DFT results

crystal, space group, method, density-of-states mass of conduction electrons [m₀], effective conduction band density of states (300 K) [cm⁻³], energy offset of the second conduction band from the first [eV], effective mass of holes [m₀], "m*_DOS,h [m₀]", NV (300 K) [cm⁻³]
Ba3Pb2ThO9, P-3m1, r2SCAN, 0.30, 4.1e+18, 3.27, 0.79, 1.3, 3.5e+19